[DFT-PBEsol] Sc₂HfN₃ (P3̄m1, no. 164) (remark: without LO-TO splitting): maximum zone-center phonon frequency (no LO-TO splitting) = 562 cm^-1
[DFT-PBEsol] NbVAu2 (P4/mmm), +0.75% biaxial strain in the (110) plane: computed E_gap = 0.00 eV